Hg₂SnPbAs₄ in #121 / HSE12s / calculated band gap: 0.0 eV
TiNb₂CN₂ in #8 / HSE06 / calculated band gap: 0.0 eV
ZnSiN2 in R-3m, +0.5% uniaxial strain along [11-20] / DSH / calculated band gap: 4.0 eV
Re₅Ga in #65 / LDA / calculated band gap: 0.0 eV